Calculated properties

freestanding (111)-oriented monoclinic HfO<sub>2</sub> (P21/c) thin film with a thickness of 3 cation layers, 49 Å² surface cell, 4 H<sub>2</sub>O added to each of the top and bottom faces by HSE06 on r2SCAN+rVV10 geometries (remark: not checked against measurements; sensitive to the arrangement of H; the k-mesh can miss a band edge) → mean electron affinity χ of the two faces, referenced to the bulk conduction band minimum 1.35 eV